Task: estimate the r²SCAN result for Al diffusion in Ir (bulk) (remark: this method missed its lab check).
Answer: energy of substitutional Al above the most favourable Al configuration there 0.00 eV and E(Al_Ir + V_Ir pair) − E(most stable Al state there) 1.61 eV

Q: What does RPBE give for Al diffusion in bulk Mo (remark: the same calculation in r2SCAN missed its lab check)?
A: The energy of substitutional Al above the most favourable Al configuration there is 0.00 eV and the E(Al_Mo + V_Mo pair) − E(most stable Al state there) is 2.68 eV.

Task: estimate the r²SCAN result for Al diffusion in bulk hcp Ru (remark: this method missed its lab check).
Answer: energy of substitutional Al above the most favourable Al configuration there 0.00 eV and E(Al_Ru + V_Ru pair) − E(most stable Al state there) 2.63 eV